According to PBEsol on HSE06 geometries, Mg on Hf's site next to S on O's site in monoclinic HfO2 (P21/c) (charge +1, spin 1/2, on the O site with 3 Hf at a mean 2.08 Å, about C1 symmetry, nucleus: O with 4 Hf at 2.12 to 2.37 Å, 3.14 Å from the atom with the most spin) (remark: this charge is never the stable one) has a ¹⁷O isotropic hyperfine coupling constant of -4.42 MHz, an anisotropic ¹⁷O hyperfine coupling constant b (A∥ = a + 2b) of -4.34 MHz, a ¹⁷O quadrupolar coupling constant C_Q of -0.97 MHz and an integrated spin magnetization in the atom's Voronoi volume of 0.032 electrons.
According to r2SCAN on HSE06 geometries, the Ge-Si pair (Ge_Al–Si_Al) in alpha-Al2O3 (charge -1, spin 1/2, about C3 symmetry, nucleus: O with 3 Al at 1.80 to 1.87 Å and 1 Ge at 2.04 Å, 2.04 Å from the atom with the most spin, mean of 3 alike) (remark: this charge is never the stable one; in a test radical the isotropic part was over 25% off the all-electron value) has a ¹⁷O isotropic hyperfine coupling constant of 5.63 MHz and an anisotropic ¹⁷O hyperfine coupling constant b (A∥ = a + 2b) of -3.74 MHz.